First-principles data

Tl2GeSe3 (space group P-1) was studied in r²SCAN+rVV10, where its mean atomic volume equals 29.0 Å3/atom.

Within r²SCAN, CaLa2Mg5 (space group I4/mmm) is found to have an ε_1 at 633 nm of -8.9 and an imaginary relative permittivity (2nk) at 633 nm of 20.

Within r²SCAN, Zr6PtZn (space group I4/mmm) is found to have an imaginary part of the interband dielectric function at 3 eV of 11 and an imaginary part of the interband dielectric function at 5 eV of 9.6.

Sr2Cu3AuAs4 (space group P-4m2) was studied in r²SCAN, where its imaginary part of the interband dielectric function at 3 eV equals 12 and its imaginary part of the interband dielectric function at 5 eV equals 8.0.